At the DFT (PBEsol) level, C$_\text{N}$ (next to 1 Si) in ZrGe$_3$Si$_2$N$_8$ (R$\bar{3}$m, #166) (1 out of 16) shows a theoretical widest gap near the Fermi level of 0.215 eV and a theoretical gap between filled and empty levels of 0.208 eV.
According to DFT (PBE), Zr$_3$NbC$_4$ (R$\bar{3}$m, #166) has an energy of formation of -0.86 eV per atom.
According to r2SCAN meta-GGA, GeBi2Te4 (R3m) (remark: doubtful: it includes the strain energy of another functional's geometry) has an energy of formation of -0.17 eV per atom. In experiments on GeBi2Te4 (R-3m), the formation enthalpy is -114 kJ/mol, or -0.169 eV/atom.
According to PET-OMAD-S (machine-learned potential), NaLiAg$_6$I$_8$ (F$\bar{4}$3m, #216) has a volume of 34.6 Å³ per atom.
At the r2SCAN meta-GGA level, neutral Te$_\text{Hg}$ (site 1 of 2) in ZnCd$_2$Hg$_3$S$_3$Te$_3$ (Cm, #8) (36-atom host supercell) shows a net spin moment of the cell of 0.000 μB and a largest spin moment on one atom of 0.000 μB.
According to rVV10, GeSb$_2$S$_2$Te$_2$ (R3m, #160) has a mean electron mass of 0.18 electron masses.
According to r2SCAN meta-GGA, neutral V$_\text{Si}$ (3-fold site) in carborundum (C2/m, #12) (48-atom host supercell) has a largest shift of a host atom of 0.270 Å.
According to PET-OMat-S (machine-learned potential), Cu$_3$Ir (Pm$\bar{3}$m, #221) has a shear modulus (Hill average) of 51.84 GPa, a Young's modulus (Hill average) of 141.9 GPa, a highest zone-centre vibration of the computed cell of 231.5 cm⁻¹, an energy of mixing from Ir and Cu in the Fm-3m structure of 113.3 meV/atom, a Poisson's ratio (Hill average) of 0.369 and a longitudinal speed of sound in a polycrystal of 4.446 km/s.